Computed values

Formula & Symmetry & System & Functional & Remark & Result \\
\hline
VTaNbC3 & C2 & - & DFT-HSE06 & - & mean atomic volume 10.3 Å³ per atom \\
B₃PAsSb & Cm & - & HLE17 & - & me* 0.33 m0 \\
CoAgCuBr₄ & I4̄ & - & SOGGA & - & wavenumber of the lowest-lying optical phonon at the Brillouin zone centre (negative if imaginary) 34.74 1/cm \\
Tl3H2F & Immm & at 1.5 GPa & PBEsol+D3(BJ) & - & DOS within ~0.2 eV of EF 0.325 states/eV per atom \\
RuPdZn2 & Fm-3m & - & SCAN+rVV10 & - & calculated band gap 0.00 eV \\
ZnCd₂BeSe₄ & R3m & lattice parameters set to BeCd₂ZnS₄ values & DFT-HSE06 & - & calculated band gap 2.22 eV \\
SnTi₂Mg & P4/mmm & lattice parameters set to MgSc₂Sn values & DFT-r2SCAN & doubtful: the run may have ended in a false, metastable or unconverged electronic or spin state & total magnetic moment per atom 0.01 μ_B/atom \\
hexagonal Gd₂O₃ & - & -2.4% equibiaxial strain in (101̄0) & DFT-HSE06 & - & wavenumber of the lowest-lying optical phonon at the Brillouin zone centre (negative if imaginary) 107.6 1/cm \\